First-principles data

We ran r2SCAN on Zn$_{17}$Sc$_2$ in R-3m, rhombohedral and found that its scandium electric field gradient (V$_{zz}$) is 0.13 ×10²¹ V/m², its electric field gradient asymmetry η at the scandium nucleus is 0.00, its absolute value of eQV_zz/h at the scandium nucleus is 0.678 MHz and its Sc NQR frequency ν$_{NQR}$ (highest line) is 0.145 MHz.
When SnNi$_2$Mg$_3$ in Fd-3m, cubic is calculated with r2SCAN, the magnesium electric field gradient (V$_{zz}$) is -1.54 ×10²¹ V/m², the electric field gradient asymmetry η at the magnesium nucleus is 0.15, the absolute value of eQV_zz/h at the magnesium nucleus is 7.41 MHz, the Mg NQR frequency ν$_{NQR}$ (highest line) is 2.21 MHz, the nickel electric field gradient (V$_{zz}$) is -2.11 ×10²¹ V/m² and the electric field gradient asymmetry η at the nickel nucleus is 0.00.
We ran r2SCAN on Ba3Sr5Ti8O24 in P4/mmm and found that its titanium electric field gradient (V$_{zz}$) is -0.23 ×10²¹ V/m², its electric field gradient asymmetry η at the titanium nucleus is 0.08, its absolute value of eQV_zz/h at the titanium nucleus is 1.36 MHz and its Ti NQR frequency ν$_{NQR}$ (highest line) is 0.292 MHz.
We ran r2SCAN on Ag4RhF7 in C2/m and found that its rhodium electric field gradient (V$_{zz}$) is 12.2 ×10²¹ V/m² and its electric field gradient asymmetry η at the rhodium nucleus is 0.11.